Calculated properties

1. triclinic Li₂Na₂B₂O₅ in P1: PBE0@PBE theoretical band gap 6.5 eV
2. orthorhombic Ga₃AsBi₂(010) surface in Imm2, 19.4 Å slab: GGA-PBE theoretical band gap 0.0 eV
3. antiferrodistortive strontium titanium trioxide(100) surface, 11.0 Å slab: GGA-PBEsol electron affinity 3.8 eV [observed: SrTiO3 (perovskite, Pm-3m): electron affinity = 4.1 eV]
4. trigonal Al₃YN₄(112̄0) surface in P3m1, 6.5 Å slab: GGA-PBE theoretical smallest direct gap 2.182 eV